DFT results

With r2SCAN, we obtain for a Zn atom (bonded to 5 O; 3.59 Å from the defect) at an O vacancy (charge 0; the missing O was bonded to 1 Ga and 2 Zn; nearest metals Ga at 1.5 Å, Zn at 1.7 Å, Zn at 1.9 Å, Ga at 2.7 Å and Ga at 2.7 Å) in amorphous InGaZnO4 (cooled at 270 K/ps) (remark: not checked against measurements; a learned potential made the glass; includes a lasting rearrangement of the glass; with the core hole its sign may differ) a ΔEB(Zn 1s, initial state) with respect to the pristine-film Zn average of -0.01 eV and an initial-state Zn 1s core-level shift (CLS) from the same atom's binding energy in the pristine structure of 0.01 eV.
Calculations on gaseous GeHF2Cl (name: chlorodifluorogermane) with r2SCAN-D4//ωB97X-D3(BJ) (remark: not checked against measurements) yield an IP_ad of 11.95 eV, an AEA of 1.13 eV and a VDE (anion) of 3.16 eV.
Calculations on Ni2Si (Pnma) (0.2 at.% excess Si) with RPBE + dilute-defect thermodynamics (remark: the same calculation in r2SCAN missed its lab check on diffusion in compounds) yield an apparent activation energy for a-axis diffusion by the Ni vacancy mechanism at 300 °C, vacancy formation plus migration of 1.20 eV, an effective activation energy for diffusion along a via the Si antisite-vacancy pair at 300 °C (formation + migration) of 0.94 eV, a Q_eff (E_f + Em) for diffusion via Ni interstitials, ∥ a, 300 °C of 4.05 eV and a Q_eff (E_f + Em) for diffusion via Si interstitials, ∥ a, 300 °C of 3.08 eV.
With r2SCAN, we obtain for the C40 VSi2(0001) / 7 atomic planes of N-terminated rock-salt TiN(111) / C40 VSi2(0001) junction (bottom-up layer order, 3:7:3 surface meshes in the common cell, largest strain 0.6%, in-plane misorientation of close-packed rows 18° between layers 1 and 2 and 18° between layers 2 and 3) (remark: an idealized interface; a lower structure may exist) a net Bader charge per unit area of the lower VSi2 of 15.4 e/nm², an electrons lost per unit area by the TiN (Bader analysis, negative if gained) of -29.6 e/nm² and a net Bader charge per area of the upper VSi2 of 14.2 e/nm².
With a mean-field microkinetic model on r2SCAN+rVV10//rev-vdW-DF2 (worse than guessing on published processes), we obtain for AB-type Rh-on-Rh(111) thermal ALD (A = Rh(acac)3, B = N2H4) (doses: 10 Pa for 2 s then 100 Pa for 10 s, with 5 s purges, acac: acetylacetonate) (remark: this model missed its lab check; the model has no sink for the precursor's carbon, so any that stays limits growth; no sign that the precursor is stable; the slab's lower magnetic state isn't used) an upper temperature limit of the ALD window (scanned from 50 to 400 °C) of 400 °C.
With ωB97M-V//ωB97X-D3(BJ), we obtain for dissociative electron attachment to gas-phase ZnClBr yielding ZnBr⁻ + Cl (remark: not checked against measurements) a thermodynamic threshold (T = 0 K) of 2.14 eV.
Calculations on MoOCl3(a) + Si(CH3)3(a) → MoOCl2(a) + SiCl(CH3)3(a) on a Mo(110) surface with RPBE//rev-vdW-DF2 (remark: this method puts whole depositions too far uphill) yield a ΔE of reaction with adsorbates at infinite separation of 0.47 eV.
With r2SCAN + SOC, we obtain for intermetallic Zr5CdPb3 (P6_3/mcm, no. 193) (r2SCAN-relaxed structure) an a-axis ρ₀λ figure of merit in the constant-mean-free-path approximation of 50.0 ×10⁻¹⁶ Ω m², a resistivity–mean free path product for transport along c, constant-λ approximation of 11.9 ×10⁻¹⁶ Ω m² and a constant-mean-free-path ρλ (harmonic mean over the three principal axes) of 24.2 ×10⁻¹⁶ Ω m².
Calculations on CH2(ads) → CH(ads) + H(ads) on the Ru(10-15) surface with harmonic transition-state theory on optB88-vdW//rev-vdW-DF2 (remark: the same calculation in rev-vdW-DF2 missed its lab check on barriers) yield a log10 of the forward rate constant in s⁻¹ at 200 °C of 10.5, a log10 of the forward rate constant in s⁻¹ at 300 °C of 11.0, a log10 of the forward rate constant in s⁻¹ at 400 °C of 11.3 and a base-10 logarithm of the per-site reverse rate constant in s⁻¹ at 300 °C and unit coverages of 5.4.
With ωB97M-V//r2SCAN+rVV10, we obtain for SiH2(NHtBu)2 adsorbed on α-quartz SiO2(0001) with 9.7 geminal silanols per nm² (coverage 0.70 × 10¹⁴ cm⁻², molecular state) (remark: the same calculation in r2SCAN+rVV10 missed its lab check) an adsorption energy, defined as E(adsorbate/surface) − E(surface) − E(free adsorbate) of -0.83 eV.
Calculations on the gold–hydrogen complex (Au_Si–H_i) in diamond cubic Si (Fd-3m, no. 227) (total magnetic moment 1 μB for q = +1 and 2 μB for q = 0) with DD-r2SCAN + one-dimensional multiphonon theory with HSE06 coupling (remark: the spin is unsure; from an extrapolated curve; such values missed their lab check badly, and real capture can be far faster) yield a hole capture cross section by direct multiphonon emission at 300 K for the defect in charge state 0 of 9.5e-15 cm².
With ωB97M-V//PBE0-D3(BJ), we obtain for the gas-phase reaction LaBr → La + Br (remark: not checked against measurements; spin-contaminated; a ground state's spin is unsure; spin-orbit coupling is treated only roughly) a bond dissociation enthalpy, ΔH_298 of 429.1 kJ mol⁻¹, a reaction Gibbs free energy at 298 K and 1 bar of 403 kJ mol⁻¹, a reaction Gibbs free energy at 500 K and 1 bar of 384 kJ mol⁻¹ and a reaction Gibbs free energy at 700 K and 1 bar of 365 kJ mol⁻¹.
With RPBE on r2SCAN+rVV10 geometries, we obtain for tetragonal (P4mm) BaTiO3(001) sandwiched between short-circuited Ir(001) electrodes (17 cation planes thick, ending in BaO, fcc Ir strained to fit the film, abrupt single-domain model) (remark: not checked against measurements; carriers spilled into the film in r2SCAN+rVV10, so barriers and fields reflect a pinned band edge, not the interface) a normal component of the electric field within the film (negative if directed against the polarisation) of 2.8 MV/cm.
Calculations on the gallium–vacancy complex (Ga_Zr–V_O) in monoclinic ZrO2 (charge -1, on the O site with 3 Zr at 2.05 to 2.16 Å, atom: Ga with 3 O at 1.95 to 2.38 Å, part of the defect) with r2SCAN yield a ground-state Bader charge of Ga of 0.85 e.
With scalar-relativistic Hartree-Fock, we obtain for a free pair of neutral argon and technetium atoms (head-on impact, CM-frame energies, lowest electronic state obtained) (remark: not checked against measurements) a classical turning point at 1 eV of 2.585 Å, a classical turning point at 3 eV of 2.103 Å, a classical turning point at 10 eV of 1.712 Å, a classical turning point at 30 eV of 1.381 Å, a classical turning point at 100 eV of 1.053 Å and a classical turning point at 300 eV of 0.809 Å.
Calculations on an aluminum interstitial defect (Al_i) in ordered Hf0.5Zr0.5O2 (Cmmm, no. 65) with r2SCAN with HSE06 band edges + a polaron self-interaction correction (remark: a lower state may be missing; such peaks were too low in GaN) yield an emission maximum assuming radiative hole capture by a center of charge +2 of 3.43 eV.
With PBEsol on r2SCAN+rVV10 geometries, we obtain for a P4mm BaTiO3(001) ferroelectric capacitor with NiO2-terminated LaNiO3(001) top and bottom electrodes in short circuit (thickness 17 cation planes, terminated by BaO, LaNiO3 in the cubic perovskite structure strained to match the ferroelectric, abrupt junctions, single-domain state) (remark: the same calculation in HSE06 missed its lab check; sensitive to spin; a band edge is near the Fermi level in r2SCAN+rVV10, so carriers may spill into the film) a φBn at the interface where P points from the electrode into the film of 1.66 eV, an n-type Schottky barrier with polarisation pointing towards the interface of 1.15 eV, a φBp at the interface where P points from the electrode into the film of 0.14 eV and a hole barrier Φh at the interface with positive bound polarization charge of 0.66 eV.
With HSE06, we obtain for Sr on Si's site in zinc-blende GeSi (F-43m) a nearest-neighbour Sr–Ge distance, charge state +1 of 2.80 Å, a displacement of Sr from the lattice site in charge state +1 of 1.23 Å, a nearest-neighbour Sr–Ge distance, charge state 0 of 2.79 Å, a displacement of Sr from the lattice site in charge state 0 of 1.23 Å, a nearest-neighbour Sr–Ge distance, charge state -1 of 2.80 Å and a displacement of Sr from the lattice site in charge state -1 of 1.22 Å.
Calculations on the reaction O-H* + HfCl4 → O-HfCl3* + HCl at a full inhibitor layer of bis(dimethylamino)dimethylsilane (bound by SiMe2(NMe2)2 + H* → SiC4H12N* + C2H7N; 2.0 per nm²) on beta-Si3N4 (0001) with 6.0 OH and 6.0 NH groups per nm² (cell footprint 1.50 nm², gas pressure set to 10 Pa) with transition-state theory on rev-vdW-DF2//r2SCAN+rVV10 (remark: not checked against measurements; the slab has a lower form; with estimated vibrations) yield a common logarithm of the net per-site reaction rate in s⁻¹ at 150 °C, competition from other reactions ignored of -10.5, a common logarithm of the net per-site reaction rate in s⁻¹ at 250 °C, competition from other reactions ignored of -8.7 and a common logarithm of the net per-site reaction rate in s⁻¹ at 350 °C, competition from other reactions ignored of -7.5.
Calculations on the initial uptake of MoO2Cl2 after the inhibitor butanethiol (100 Pa; a layer with a one-molecule gap in each cell wherever it stays) on bare TiSi2(001) (C54 phase) vs OH-terminated amorphous HfO2 (6.7 groups/nm²) (p_precursor = 10 Pa) with transition-state theory on rev-vdW-DF2//r2SCAN+rVV10 (no better than guessing on published processes) (remark: this method missed its lab check on sticking probabilities; first steps on ideal surfaces, not a film's selectivity; one patch of a glass that a learned potential made; the limits are for a further step that takes 1 s or no time; the slab has a lower form; this approach missed its lab check on selectivity; uptake on TiSi2(001) is rough) yield a lower bound of log10 of the TiSi2(001)-to-HfO2 uptake-rate ratio at 250 °C of 0.0 and an upper estimate of the log10 relative uptake rate, TiSi2 (001) versus HfO2, at 250 °C of 1.2.
With r2SCAN, we obtain for wurtzite AlN with La on 8.33% of the cation sites (stress-free, one quasi-random Al44La4N48 cell) a static dielectric tensor component ε11 = ε22 at constant strain (3 ∥ c) of 9.46 and a c-axis static dielectric constant, strain-clamped of 11.35.
With rev-vdW-DF2//PBE0-D3(BJ), we obtain for the gas-phase reaction MoO2(acac)2 → MoO2(CH3C(O)CHC(CH2)O) + Hacac (Hacac: acetylacetone (enol), acac: acetylacetonate) (remark: the same calculation in ωB97M-V missed its lab check on main-group barriers; the saddle lies below the separated products) a one-step enthalpy of activation, 298 K of 150.1 kJ mol⁻¹.
With ωB97M-V/SMD//B3LYP-D4 with no outer waters, we obtain for [Ru(C4H3O4)(OH)(H2O)4]+ in water (octahedral, doublet, ligand bound by 1 carboxyl O, protonated at carboxyl O; ligand, in any protonation state: maleate) a Ru IAO atomic charge of 1.34 e, an intrinsic atomic orbital charge on the maleate ligand of -0.53 e, an average net charge per water ligand from IAO population analysis of 0.16 e, an IAO fragment charge of the hydroxido ligand of -0.47 e, an IAO charge on the most positive H of 0.448 e and a Ru spin population of 0.85.
With CCSD(T)//PBE0-D3(BJ), we obtain for the gas-phase reaction Zr(NMe2)4 + H2O → Zr(NMe2)3(OH) + HNMe2 (remark: not checked against measurements) a ΔH(298 K) of reaction of -57.0 kJ mol⁻¹.